Simulation summary

Q: What does TASK give for O vacancy in the vicinity of the a-HfO$_2$/a-La$_2$O$_3$ interface (4-coordinated site (all La) in amorphous La$_2$O$_3$, 2.3 Å away from interface 1) (remark: one site in one model; includes a wider rearrangement of the stack; a lower structure may be missing; the same calculation in HSE06 missed its lab check)?
A: The thermodynamic charge-state transition energy (+2/0) measured from the valence band top of amorphous La$_2$O$_3$ is 3.40 eV.

Q: What does PBEsol on rescaled r2SCAN geometries give for a freestanding (110) thin film (t = 1.14 nm) of Si$_2$Ti (space group #63) (20 atomic layers, symmetric Si termination, as-cut d$_{12}$ = 0.40 Å to the subsurface Si layer, T = 300 K, I ∥ [001]) (remark: not checked against measurements)?
A: The width-normalised ballistic conductance for a chemical potential shift of -0.2 eV is 4.84 G₀/nm, the width-normalised ballistic conductance for a chemical potential shift of -0.1 eV is 4.17 G₀/nm, the width-normalised ballistic conductance for a chemical potential shift of +0.1 eV is 3.82 G₀/nm and the width-normalised ballistic conductance for a chemical potential shift of +0.2 eV is 3.86 G₀/nm.

Task: estimate the r2SCAN+rVV10 result for a freestanding AlN thin film with (0001) orientation and 6 cation layers derived from the wurtzite structure (P63mc) (2×2 cell, with 1 × (F⁻ added on the positive face and H⁺ added on the negative face) per 33 Å² cell, faces named by its polarization as cut) (remark: not checked against measurements; the film left that phase as it relaxed, and what it became depends on the search).
Answer: mean cation q$_{Bader}$ (cation layer 1 from the +P face) 2.41 e, mean cation q$_{Bader}$ (cation layer 2 from the +P face) 2.42 e, mean cation q$_{Bader}$ (cation layer 3 from the +P face) 2.42 e, mean cation q$_{Bader}$ (cation layer 4 from the +P face) 2.42 e, mean cation q$_{Bader}$ (cation layer 5 from the +P face) 2.42 e and mean cation q$_{Bader}$ (cation layer 6 from the +P face) 2.40 e

Task: estimate the HSE06 on r2SCAN geometries result for an O atom (bonded to 3 Ga; 2.90 Å from the defect) at an O vacancy holding one H (charge -1; as H on metal; the missing O was bonded to 3 Ga; nearest metals Ga at 1.8 Å, Ga at 1.8 Å, Ga at 1.9 Å, Zn at 3.6 Å and Ga at 3.6 Å) in amorphous Ga-Zn oxide (Ga:Zn = 5:1) (remark: such values missed their lab check; a learned potential made the glass; metals trap two of the electrons).
Answer: ¹⁷O C_Q 6.48 MHz

Q: What does transition-state theory on r2SCAN+rVV10 give for the reaction B-O-H* + ZnEt2 → B-O-ZnEt* + C2H6 (next cycle's ligand exchange; following O-H* + BCl3 → O-BCl2* + HCl and then O-BCl2* + H2O → O-BCl(OH)* + HCl and then O-BCl(OH)* + H2O → O-B(OH)2* + HCl; the grafted B is bonded to one O of the surface) on α-cristobalite SiO$_2$(101) at a hydroxyl coverage of 4.9 nm⁻² (one OH per silanol Si) (1.63 nm² supercell) (remark: this method missed its lab check on barriers)?
A: The log_10 r for barrier crossing from the gas phase (r in s⁻¹ per unoccupied site, p = 1 Torr, T = 100 °C) is 2.8, the log_10 r for barrier crossing from the gas phase (r in s⁻¹ per unoccupied site, p = 1 Torr, T = 200 °C) is 2.2, the log_10 r for barrier crossing from the gas phase (r in s⁻¹ per unoccupied site, p = 1 Torr, T = 300 °C) is 1.8, the log_10 r for barrier crossing from the gas phase (r in s⁻¹ per unoccupied site, p = 1 Torr, T = 400 °C) is 1.6, the base-10 logarithm of the forward reaction rate constant (s⁻¹) from the adsorbed complex at 100 °C is 6.2 and the base-10 logarithm of the forward reaction rate constant (s⁻¹) from the adsorbed complex at 200 °C is 7.4.

Q: What does rev-vdW-DF2 give for the reaction TiCpCl2* → TiCpCl* + Cl* on Si-terminated TiSi(210) (axes b < c < a) (remark: this method missed its lab check)?
A: The activation barrier relative to the adsorbed reactant is 0.46 eV.

Task: estimate the LAK ΔSCF on r2SCAN geometries result for a W atom (bonded to 1 H at 1.86 Å and 10 W at 2.69 to 3.28 Å; bonded to the added H; 3.1 Å into the electrode from the electrode's outer plane that the polarization points towards) at interstitial H (3.1 Å into the electrode from the electrode's outer plane that the polarization points away from) in a stack of orthorhombic Hf$_{0.5}$Zr$_{0.5}$O$_2$ sandwiched between W(001) electrodes with 6.0 additional O atoms/nm² (remark: atoms' shifts narrowly missed their lab check; one small model of the interface; the stack has a lower, rebuilt form).
Answer: W 4f core-level shift relative to the same atom in the defect-free structure 0.13 eV

Q: What does harmonic transition-state theory on optB88-vdW//rev-vdW-DF2 give for the reaction AlH(CH3)2* → AlH(CH3)* + CH3* on Al/Ni-terminated NiAl(110) precovered with 7.5 CH3 per nm² (0.94 nm² cell) (remark: the same calculation in rev-vdW-DF2 missed its lab check on clean surfaces' barriers; the barrier may be far too high, as the path may not begin at the reactant's lowest pose; counts from the reactant's rearranged layer; the top may be too high, as its layer is in a higher form than the reactant's)?
A: The log10 of the reactive sticking probability at 300 °C, assuming no blocking by the layer is -4.5.

Task: estimate the RPBE//rev-vdW-DF2 result for CH$_3$NCH(ads) on RuAl(110) with Al/Ru termination (remark: the same calculation in rev-vdW-DF2 missed its lab check).
Answer: formation energy (gas-phase references: CH$_4$, NH$_3$, H$_2$) 2.43 eV

Task: estimate the HSE06 hybrid DFT result for substitutional Cl at the O site in a-InGaZnO with In:Ga:Zn = 1:3:6 (on O site, pre-defect bond distances to Ga/Zn/Zn = 1.82/1.87/1.94 Å) (remark: a learned potential made the glass; not checked against measurements; one site in one model).
Answer: Fermi level, counted upwards from the conduction band minimum, at which the ion takes two electrons and parts into a neutral O vacancy and a distant ion (charge +1) -0.29 eV

Q: What does HSE06 on r2SCAN geometries give for an O atom (bonded to 3 Ga; 3.12 Å from the defect) at an O vacancy with one H 2.4 Å away (charge -1; as H on metal; the missing O was bonded to 3 Ga; the metals nearest to the vacant site are Ga at 1.4 Å, Zn at 2.0 Å, Ga at 2.3 Å, Zn at 3.0 Å and Ga at 3.2 Å) in amorphous In-Ga-Zn oxide (In:Ga:Zn = 1:2:1) (remark: such values missed their lab check; a learned potential made the glass; metals trap two of the electrons, and in HSE06 such forms are almost never as stable as charge +1)?
A: The ¹⁷O C_Q is 5.56 MHz.

Q: What does HSE06 on r2SCAN geometries give for an O atom (bonded to 3 Ga; 2.70 Å from the defect) (the lower in coupling of 2 such) at interstitial H (charge -1; as H on metal; nearest metals Ga at 1.6 Å, Ga at 2.0 Å, Ga at 2.7 Å, Ga at 2.9 Å and Ga at 2.9 Å) in non-crystalline Ga$_2$O$_3$ (remark: such values missed their lab check; a learned potential made the glass; usually not the lowest form at this charge)?
A: The ¹⁷O C_Q is 5.34 MHz.